Calculated properties

## H interstitial near the amorphous Al2O3/bixbyite In2O3(001) interface, 7.3 Å into the bixbyite In2O3 from interface 1, bonded to 1 O at charge +1, bonded to 2 In at charge -1
HISS results
remark: one site in one model; a metastable level in HSE06; the same calculation in HSE06 missed its lab check
ε(0/-1) relative to the valence band maximum of bixbyite In2O3: 2.81 eV